Task: estimate the r2SCAN on HSE06 geometries result for a vacancy of Ge next to a vacancy of O in alpha-quartz GeO2 (P3121) (charge +1, spin 1/2, about C1 symmetry, nucleus: Ge with 4 O at 1.74 to 1.77 Å, 1.77 Å from the atom with the most spin).
Answer: germanium-73 quadrupole coupling constant (QCC) 9.31 MHz and ∫(ρ↑ − ρ↓) dV over the atom's Voronoi cell -0.008 electrons

Task: estimate the hybrid DFT (HSE06) result for a Mg(C)-Ge(C) pair in cubic diamond (carbon) (charge -1, spin 1/2, about Cs symmetry, nucleus: Ge with 4 C at 1.86 to 2.01 Å and 1 Mg at 2.25 Å, part of the defect, 2.01 Å from the atom with the most spin).
Answer: germanium-73 quadrupole coupling constant (QCC) -40.3 MHz, quadrupolar asymmetry parameter η_Q 0.37, ∫(ρ↑ − ρ↓) dV over the atom's Voronoi cell 0.014 electrons, s contribution to the site's PAW-sphere spin magnetisation 0.003 electrons, atomic p spin population ρ_p (PAW sphere) 0.004 electrons and d-projected spin magnetization within the atom's PAW sphere 0.006 electrons